Computed values

HSE06 predicts that an As dangling bond (backed by two Ga and one Al) with added F near the interface of Al2O3 on As-terminated GaAs(001) (1.0 Å into the GaAs from interface 2, the lower As-terminated (001) face of GaAs against Al2O3) (remark: one site in one model; the site was built around H, so may be tight; a lower structure may be missing; the passivant doesn't stay bonded at the defect; includes a wider rearrangement of the stack; the defect moves or rebonds away from this site; not checked against measurements) has a passivation reaction energy (negative if exothermic) exchanging atoms with F2 molecules (Fermi level at mid-gap of GaAs) of -3.28 eV and a passivation reaction energy (negative if exothermic) from HF, releasing 1/2 H2 (Fermi level at mid-gap of GaAs) of -0.38 eV.
r2SCAN+rVV10 gives the band of the O-H stretch of OH bonded to Ga and In (one mode per cell) at the reacting site after the step O-H* + O-HfCl3* → (O)2HfCl2* + HCl (earlier: HfCl4 binds at O-H and loses Cl as HCl) on amorphous InGaZnO$_{4}$ surface model (OH coverage = 6.9 nm⁻²) (1.2 nm² cell) (remark: such values missed their lab check in r2SCAN+rVV10; one small patch, and a learned potential made the glass; the product may have lower forms) a harmonic wavenumber of 3798 cm-1, an anharmonic wavenumber (Morse estimate) of 3611 cm-1 and a harmonic wavenumber with D in place of H of 2765 cm-1.
LDA predicts that P42/nmc-phase Hf$_{0.5}$Zr$_{0.5}$O$_{2}$ whose cation sites are 6.25% Mg and whose O sites are 3.12% vacant, the vacancies compensating the dopant (clamped to the polar phase's (001) plane at +2% biaxial strain, in its own lowest orientation, one quasi-random Hf15Zr15Mg2O62 cell) (remark: the same calculation in r2SCAN+rVV10 missed its lab check; the tetragonal cell is distorted, and is tetragonal only on average) has an energy relative to the polar Pca21 film of 11.3 meV per formula unit.
HSE06-D3(BJ) on r2SCAN+rVV10 geometries predicts that the bilayer of WSSe (S-W-Se from the bottom) over WSSe (Se-W-S from the bottom) at the stacking midway between AbA BcB and AbA CaC (at -2% biaxial strain, sites lettered from the bottom, anions in capitals) (remark: not checked against measurements; sensitive to the layer spacing, which this method didn't relax) has an energy relative to AbA BcB stacking of 26.03 meV per unit cell.
LDA on r2SCAN+rVV10 geometries predicts that a polar o-phase (Pca21) ZrO$_{2}$ (100) film with 6 layers of metal ions and vacuum on both sides (polar axis c, 1×2 cell, bare, doped with 1 Ba for Zr and 1 O vacancy per 51 Å² cell, dopants in the second cation layer) (remark: not checked against measurements; includes a lasting rearrangement of the host) has a solution energy (taking up rock-salt BaO and giving off monoclinic ZrO2) of 0.360 eV per Ba and a change on doping in the vacuum-level step (face near the dopants minus far face) of -0.02 eV.
r2SCAN on HSE06 geometries gives an oxygen–yttrium divacancy in cubic yttrium oxide (charge -2, spin 1/2, on the Y site with 6 O at a mean 2.28 Å, about C1 symmetry, nucleus: O with 4 Y at 2.23 to 2.38 Å, 2.25 Å from the atom with the most spin) (remark: in a test radical the isotropic part was over 25% off the all-electron value) an isotropic ¹⁷O hyperfine coupling a of -10.2 MHz and an axial ¹⁷O hyperfine coupling b (A∥ = a + 2b) of -1.63 MHz.
LAK on r2SCAN geometries predicts that a Ga atom (bonded to 4 O; 3.36 Å from the defect) at an O vacancy with one H 2.3 Å away (charge -1; as H on metal; the missing O was bonded to 1 In, 1 Ga and 1 Zn; the metals nearest to the vacant site are Ga at 1.6 Å, In at 1.8 Å, Zn at 2.6 Å, Zn at 2.9 Å and Ga at 3.4 Å) in amorphous 2:1:1 indium-gallium-zinc oxide (remark: such values missed their lab check; a learned potential made the glass; metals trap two of the electrons, and in HSE06 such forms are almost never as stable as charge +1) has a quadrupole coupling C_Q of ⁷¹Ga of 17.0 MHz.
DD-PBE0 on HSE06 geometries predicts that a magnesium-on-gallium substitution adjacent to a manganese-on-gallium substitution in wurtzite gallium nitride (P6$_{3}$mc) (charge -1, spin 2, about Cs symmetry, nucleus: Mn with 4 N at 1.89 to 2.02 Å, part of the defect and with the most spin) has a net spin on the atom (in its Voronoi cell) of 3.757 electrons.
HSE06 predicts that an aluminum-on-silicon substitution adjacent to a titanium-on-hafnium substitution in hafnon (hafnium silicate) (charge +2, spin 3/2, about C1 symmetry, nucleus: O with 1 Al at 1.81 Å and 2 Hf at 2.20 to 2.37 Å, with the most spin) has a principal ¹⁷O hyperfine value (smallest in size) of 26.1 MHz, a principal ¹⁷O hyperfine value (middle in size) of 26.7 MHz, a principal ¹⁷O hyperfine value (largest in size) of -99.9 MHz and a core-polarization part of the isotropic ¹⁷O hyperfine coupling of 35.4 MHz.
r2SCAN+rVV10 predicts that the reaction O-H* + Ta(NMe2)5 → O-Ta(NMe2)4* + HNMe2 (first ligand exchange) on hydroxylated m-ZrO$_{2}$(-111) (2.3 terminal OH, 2.3 bridging OH and 2.3 H$_{2}$O per nm²) (1.33 nm² cell) (remark: this method missed its lab check on barriers; the path ends above the lowest product, and the step's own rise may be far lower) has an overall barrier (largest rise from any state to a later one, desorption included) of 0.73 eV.
HSE06 ΔSCF on r2SCAN+rVV10 geometries gives an N atom (bonded to 2 C and Zr; one of 3 alike) of intact adsorbed Zr(NMe2)4 on Si(100)-(2×1) with two F atoms per dimer, one at each end (coverage 0.85 per nm²) (remark: its lab check passed, but had no case like this; at best metastable, as a reacted form is lower) a core-level N 1s binding energy (from the vacuum level of the adsorbate-free surface, calibrated to one measured line) of 403.63 eV.
transition-state theory with Eckart tunneling on PW6B95-D3(BJ)//ωB97X-D3(BJ) gives the gas-phase protolysis Pt(CH3)2CpCl + HCl → Pt(CH3)CpCl2 + CH4 (remark: the same calculation in ωB97M-V missed its lab check on rates) a log10 of the rate constant in cm³ molecule⁻¹ s⁻¹ (100 °C, high-pressure limit) of -31.8, a log10 of the rate constant in cm³ molecule⁻¹ s⁻¹ (200 °C, high-pressure limit) of -27.9, a log10 of the rate constant in cm³ molecule⁻¹ s⁻¹ (300 °C, high-pressure limit) of -25.3 and a log10 of the rate constant in cm³ molecule⁻¹ s⁻¹ (400 °C, high-pressure limit) of -23.5.